We ran LDA on TiNbCAs in No. 186 and found that its ΔHf is -0.9 eV/atom.